First-principles data

DFT-r2SCAN run on TiTa2Rh9 in P4/mmm finished: interband ε_2 at 0.5 eV = 20, interband ε_2 at 0.75 eV = 26, interband ε_2 at 1 eV = 45, interband ε_2 at 1.25 eV = 38, interband ε_2 at 1.5 eV = 34, interband ε_2 at 2 eV = 48
DFT-r2SCAN run on Sc4Pt5In in P4/mmm finished: interband ε_2 at 0.5 eV = 97, interband ε_2 at 0.75 eV = 25, interband ε_2 at 1 eV = 16, interband ε_2 at 1.25 eV = 10, interband ε_2 at 1.5 eV = 8.4, interband ε_2 at 2 eV = 9.4
DFT-r2SCAN run on Y4Ni4Bi3Sb5 in P-4m2 finished: interband ε_2 at 3 eV = 9.6, interband ε_2 at 5 eV = 7.7
DFT-r2SCAN run on La3Cu9Ga2 in Immm finished: interband ε_2 at 0.5 eV = 104, interband ε_2 at 0.75 eV = 65, interband ε_2 at 1 eV = 45, interband ε_2 at 1.25 eV = 36, interband ε_2 at 1.5 eV = 28, interband ε_2 at 2 eV = 17
DFT-r2SCAN run on La2Rh3ZnGa4 in P-4m2 finished: interband ε_2 at 0.5 eV = 86, interband ε_2 at 0.75 eV = 46, interband ε_2 at 1 eV = 37, interband ε_2 at 1.25 eV = 26, interband ε_2 at 1.5 eV = 17, interband ε_2 at 2 eV = 18
DFT-r2SCAN run on Ti5C4O in C2/m finished: interband ε_2 at 3 eV = 15, interband ε_2 at 5 eV = 10
DFT-r2SCAN run on Ca6PdAg in I4/mmm finished: interband ε_2 at 0.5 eV = 62, interband ε_2 at 0.75 eV = 38, interband ε_2 at 1 eV = 21, interband ε_2 at 1.25 eV = 12, interband ε_2 at 1.5 eV = 11, interband ε_2 at 2 eV = 4.6
DFT-r2SCAN run on Mg2MoRu in P4mm finished: interband ε_2 at 3 eV = 24, interband ε_2 at 5 eV = 10